First-principles data

[DFT-PBEsol] ordered AlAs0.4Sb0.6 (space group I-4m2), (100) surface, 4.2 Å film: surface energy per unit area = 0.57 J m-2
[PET-OMat-S (machine-learned potential)] GaSb (space group I-4m2), (100) surface, 11.1 Å film: surface energy per unit area = 0.21 J m-2
[DFT (LDA)] ordered Zr0.5Ti0.5Si (space group Pmn2_1), (100) surface, 9.3 Å film (remark: doubtful: it includes the strain energy of another functional's geometry): surface energy per unit area = 2.23 J m-2
[DFT-PBE] CoNiGeSi (space group P2_1), (100) surface, 4.6 Å film: surface energy per unit area = 1.10 J m-2
[DFT-PBEsol] YRu2P2 (space group I4/mmm), (100) surface, 4.0 Å film: surface energy per unit area = 2.16 J m-2
[DFT-PBEsol] W2Mo5 (space group C2/m), (100) surface, 9.4 Å film: surface energy per unit area = 3.69 J m-2
[DFT-PBE] FeB-type TiSi (space group Pnma), (001) surface, 7.4 Å film (remark: doubtful: it includes the strain energy of another functional's geometry): surface energy per unit area = 2.42 J m-2
[DFT (r2SCAN)] beta-Ag2Te (space group P2_1/c), (010) surface, 4.4 Å film (remark: doubtful: it includes the strain energy of another functional's geometry): surface energy per unit area = 0.29 J m-2
[DFT-PBE] TiZr2N3 (space group P-3m1), (10-10) surface, 11.0 Å film: surface energy per unit area = 2.46 J m-2
[PW91] Na4PdPtAs4 (space group C2/m), (100) surface, 13.6 Å film (remark: doubtful: it includes the strain energy of another functional's geometry): surface energy per unit area = 0.28 J m-2
[DFT (r2SCAN)] ordered AlP0.5As0.5 (space group R3m), (11-20) surface, 9.9 Å film (remark: doubtful: it includes the strain energy of another functional's geometry): surface energy per unit area = 0.93 J m-2
[DFT (r2SCAN)] NiAl2 (space group Immm), (001) surface, 4.0 Å film (remark: doubtful: it includes the strain energy of another functional's geometry): surface energy per unit area = 1.75 J m-2
[DFT-PBEsol] In2GaSb3 (space group I-4m2), (100) surface, 9.0 Å film: surface energy per unit area = 0.47 J m-2
[DFT-PBEsol] B2 RuZr (space group Pm-3m), (110) surface, 13.7 Å film: surface energy per unit area = 2.32 J m-2
[DFT-PBE] zinc-blende CdSe (space group F-43m), (110) surface, 6.6 Å film: surface energy per unit area = 0.30 J m-2
[DFT-PBEsol] ZnSiN2 (space group P3m1), (11-20) surface, 7.6 Å film: surface energy per unit area = 1.21 J m-2
[MACE-MPA-0 (machine-learned potential)] Ti5C2N3 (space group Immm), (010) surface, 6.4 Å film: surface energy per unit area = 1.80 J m-2
[DFT-PBEsol] Mg2PCl (space group P-6m2), (11-20) surface, 11.2 Å film: surface energy per unit area = 0.33 J m-2
[DFT-PBE] ilmenite-type LiNbO3 (space group R-3), (10-11) surface, 8.7 Å film: surface energy per unit area = 0.63 J m-2
[DFT-PBEsol] TiTaC (space group Imma), (110) surface, 8.7 Å film: surface energy per unit area = 2.35 J m-2
[PET-MAD-S 1.6 (machine-learned potential)] Sr2N (space group R-3m), (11-20) surface, 5.8 Å film: surface energy per unit area = 0.68 J m-2
[DFT-PBEsol] PtNiAl2 (space group P4/mmm), (110) surface, 10.5 Å film: surface energy per unit area = 1.46 J m-2
[PBE+D4] InGaS3 (space group R32), (10-10) surface, 5.6 Å film (remark: doubtful: it includes the strain energy of another functional's geometry): surface energy per unit area = 0.35 J m-2
[DFT-PBEsol] In2GaAs3 (space group Imm2), (100) surface, 6.3 Å film: surface energy per unit area = 0.62 J m-2